DFT results

formula	space group	method	result	measured
barium magnesium telluride (Ba4MgTe5)	#139	PET-OMat-S (machine-learned potential)	Voigt–Reuss–Hill shear modulus 18.34 GPa; modulus of elasticity (Hill average) 45.16 GPa; C11 52.71 GPa; C12 20.50 GPa; C13 9.75 GPa; C33 66.76 GPa	-
manganese zinc cobalt nitride (MnZn6CoN2)	#139	PET-OMat-S (machine-learned potential)	Voigt–Reuss–Hill shear modulus 22.12 GPa; modulus of elasticity (Hill average) 60.81 GPa; highest Γ-point phonon frequency of the simulation cell 630.6 cm⁻¹; ν_VRH 0.375	-
Zn2SeTe	Pmn21	DFT-PBEsol	Voigt–Reuss–Hill shear modulus 26.28 GPa; modulus of elasticity (Hill average) 68.27 GPa; ν_VRH 0.299; longitudinal sound speed in the polycrystalline material 4.046 km s⁻¹; transverse elastic wave velocity in the polycrystal 2.167 km s⁻¹	-
Ta2Ti4C3N3	#156	MACE-MPA-0 (machine-learned potential)	Voigt–Reuss–Hill shear modulus 159.0 GPa; modulus of elasticity (Hill average) 396.9 GPa; C11 552.1 GPa; C12 169.1 GPa; C13 122.5 GPa; C33 447.2 GPa	-
Na2Zn2GeSn	#187	DFT-PBEsol	Voigt–Reuss–Hill shear modulus 24.15 GPa; modulus of elasticity (Hill average) 59.62 GPa; C11 108.9 GPa; C12 28.58 GPa; C13 21.54 GPa; C33 33.28 GPa	-
CsNaCdSe2	I-4m2	PET-OMat-S (machine-learned potential)	Voigt–Reuss–Hill shear modulus 9.26 GPa; modulus of elasticity (Hill average) 23.70 GPa; C11 41.41 GPa; C12 8.66 GPa; C13 8.82 GPa; C33 28.20 GPa	-
HfGeO4	#88	PET-OMAD-S (machine-learned potential)	Voigt–Reuss–Hill shear modulus 94.84 GPa; modulus of elasticity (Hill average) 249.9 GPa; C11 419.1 GPa; C12 176.3 GPa; C13 138.0 GPa; C33 334.3 GPa	-
Ta5MoPt2 intermetallic	#115	EAM (force field)	Voigt–Reuss–Hill shear modulus 61.69 GPa; modulus of elasticity (Hill average) 167.6 GPa; highest Γ-point phonon frequency of the simulation cell 258.4 cm⁻¹; E_mix (ref. Mo3Pt and Ta3Pt, both Pm-3n) -32.65 meV per atom; ν_VRH 0.358; longitudinal sound speed in the polycrystalline material 4.135 km s⁻¹	-
barium titanium palladium oxide (Ba2TiPdO6)	#225	DFT-PBEsol	Voigt–Reuss–Hill shear modulus 98.71 GPa; modulus of elasticity (Hill average) 248.4 GPa; C11 300.6 GPa; C12 106.9 GPa; C44 99.95 GPa	-
MgPtIn intermetallic	#216	PET-OMAD-S (machine-learned potential)	Voigt–Reuss–Hill shear modulus 21.95 GPa; modulus of elasticity (Hill average) 60.75 GPa; C11 116.9 GPa; C12 72.03 GPa; C44 21.63 GPa; ν_VRH 0.384	-
WTi3N4	P3m1	PET-OMat-S (machine-learned potential)	Voigt–Reuss–Hill shear modulus 43.14 GPa; modulus of elasticity (Hill average) 121.3 GPa; C11 273.6 GPa; C12 173.8 GPa; C13 187.0 GPa; C33 298.0 GPa	-
cadmium mercury zinc telluride (Cd3HgZn2Te6)	#8	PET-MAD-S 1.6 (machine-learned potential)	Voigt–Reuss–Hill shear modulus 15.84 GPa; modulus of elasticity (Hill average) 42.05 GPa; ν_VRH 0.328; longitudinal sound speed in the polycrystalline material 3.199 km s⁻¹; transverse elastic wave velocity in the polycrystal 1.619 km s⁻¹; ΘD (elastic) 168.7 K	-
Zn5S3Te2	I-4m2	DFT-PBEsol	Voigt–Reuss–Hill shear modulus 28.87 GPa; modulus of elasticity (Hill average) 75.46 GPa; C11 114.4 GPa; C12 31.56 GPa; C13 52.45 GPa	-
HfNb2Mo5 intermetallic	#139	PET-OMAD-S (machine-learned potential)	Voigt–Reuss–Hill shear modulus 58.39 GPa; modulus of elasticity (Hill average) 159.8 GPa; C11 321.2 GPa; C12 141.3 GPa; C13 143.1 GPa; C33 323.0 GPa	-
Mg3Hg5S5Te3	P3m1	PET-OMat-S (machine-learned potential)	Voigt–Reuss–Hill shear modulus 13.29 GPa; modulus of elasticity (Hill average) 36.03 GPa; C11 59.43 GPa; C12 32.31 GPa; C13 30.56 GPa; C33 68.42 GPa	-
cadmium lead tin telluride (CdPbSn2Te4)	#10	DFT-PBEsol	Voigt–Reuss–Hill shear modulus 21.73 GPa; modulus of elasticity (Hill average) 56.63 GPa; ν_VRH 0.303; longitudinal sound speed in the polycrystalline material 3.259 km s⁻¹; transverse elastic wave velocity in the polycrystal 1.733 km s⁻¹; ΘD (elastic) 184.3 K	-
Si3Ge3N8	#166	PET-MAD-S 1.6 (machine-learned potential)	Voigt–Reuss–Hill shear modulus 215.8 GPa; modulus of elasticity (Hill average) 515.1 GPa; C11 614.4 GPa; C12 142.1 GPa; C13 89.95 GPa; C33 645.9 GPa	-
copper tin sulfide (Cu2SnS3)	#36	DFT-PBEsol	Voigt–Reuss–Hill shear modulus 28.58 GPa; modulus of elasticity (Hill average) 76.39 GPa; highest Γ-point phonon frequency of the simulation cell 349.8 cm⁻¹; ν_VRH 0.336; longitudinal sound speed in the polycrystalline material 4.891 km s⁻¹; transverse elastic wave velocity in the polycrystal 2.429 km s⁻¹	Cu2SnS3 (phase not stated): longitudinal speed of sound = 4.95 km/s (298 K, ultrasonic)
calcium silver copper arsenide (Ca2AgCuAs2)	#187	SevenNet-0 (machine-learned potential)	Voigt–Reuss–Hill shear modulus 21.97 GPa; modulus of elasticity (Hill average) 58.85 GPa; C11 118.9 GPa; C12 77.86 GPa; C13 35.97 GPa; C33 63.93 GPa	-
potassium sodium zinc phosphide (KNaZn2P2)	#99	PET-OMat-S (machine-learned potential)	Voigt–Reuss–Hill shear modulus 16.60 GPa; modulus of elasticity (Hill average) 40.51 GPa; C11 78.73 GPa; C12 15.91 GPa; C13 14.42 GPa; C33 19.34 GPa	-
Sc2RuCo intermetallic	#225	PET-OMAD-S (machine-learned potential)	Voigt–Reuss–Hill shear modulus 60.94 GPa; modulus of elasticity (Hill average) 158.6 GPa; C11 240.5 GPa; C12 79.50 GPa; C44 50.53 GPa; ν_VRH 0.301	-
yttrium scandium nitride (YSc5N6)	#164	PET-MAD-S 1.6 (machine-learned potential)	Voigt–Reuss–Hill shear modulus 156.5 GPa; modulus of elasticity (Hill average) 366.0 GPa; C11 388.8 GPa; C12 82.54 GPa; C13 77.53 GPa; C33 406.3 GPa	-
NaCdP	P4/nmm	PET-OMAD-S (machine-learned potential)	Voigt–Reuss–Hill shear modulus 19.43 GPa; modulus of elasticity (Hill average) 50.18 GPa; C11 83.07 GPa; C12 15.19 GPa; C13 23.96 GPa; C33 68.84 GPa	-
Nb2BP	P63/mmc	PET-OMAD-S (machine-learned potential)	Voigt–Reuss–Hill shear modulus 128.8 GPa; modulus of elasticity (Hill average) 317.6 GPa; C11 315.5 GPa; C12 114.0 GPa; C13 139.4 GPa; C33 375.1 GPa	-
La2PtGa intermetallic	#38	SevenNet-l3i5 (machine-learned potential)	Voigt–Reuss–Hill shear modulus 11.85 GPa; modulus of elasticity (Hill average) 33.39 GPa; ν_VRH 0.409; longitudinal sound speed in the polycrystalline material 3.012 km s⁻¹; transverse elastic wave velocity in the polycrystal 1.183 km s⁻¹; ΘD (elastic) 133.7 K	-
Si5C4Ge	#82	DFT-PBEsol	Voigt–Reuss–Hill shear modulus 140.7 GPa; modulus of elasticity (Hill average) 333.6 GPa; C11 332.1 GPa; C12 82.64 GPa; C13 110.7 GPa	-
SrZn2N2	P-3m1	PET-OMAD-S (machine-learned potential)	Voigt–Reuss–Hill shear modulus 82.28 GPa; modulus of elasticity (Hill average) 201.0 GPa; C11 222.2 GPa; C12 56.76 GPa; C13 73.86 GPa; C33 231.2 GPa	-
VFe2Rh intermetallic	#139	MACE-MPA-0 (machine-learned potential)	Voigt–Reuss–Hill shear modulus 62.28 GPa; modulus of elasticity (Hill average) 166.4 GPa; C11 217.4 GPa; C12 176.5 GPa; C13 132.3 GPa; C33 215.6 GPa	-
Ti3Ni3InGa2 intermetallic	#38	MACE-MPA-0 (machine-learned potential)	Voigt–Reuss–Hill shear modulus 45.83 GPa; modulus of elasticity (Hill average) 123.2 GPa; highest Γ-point phonon frequency of the simulation cell 242.8 cm⁻¹; E_mix (ref. TiNiGa and TiNiIn, both P-62m) 2.096 meV per atom; ν_VRH 0.344; longitudinal sound speed in the polycrystalline material 5.177 km s⁻¹	-
GaIn3As2BiSb	#8	PET-OMat-S (machine-learned potential)	Voigt–Reuss–Hill shear modulus 21.32 GPa; modulus of elasticity (Hill average) 54.47 GPa; ν_VRH 0.278; longitudinal sound speed in the polycrystalline material 3.465 km s⁻¹; transverse elastic wave velocity in the polycrystal 1.923 km s⁻¹; ΘD (elastic) 200.4 K	-
sodium yttrium indium oxide (Na2YInO4)	#10	SevenNet-l3i5 (machine-learned potential)	Voigt–Reuss–Hill shear modulus 48.35 GPa; modulus of elasticity (Hill average) 121.8 GPa; ν_VRH 0.259; longitudinal sound speed in the polycrystalline material 5.569 km s⁻¹; transverse elastic wave velocity in the polycrystal 3.176 km s⁻¹; ΘD (elastic) 440.4 K	-
RhCo2Sn intermetallic	#123	MACE-MPA-0 (machine-learned potential)	Voigt–Reuss–Hill shear modulus 61.84 GPa; modulus of elasticity (Hill average) 165.1 GPa; C11 220.3 GPa; C12 166.7 GPa; C13 137.0 GPa; C33 190.7 GPa	-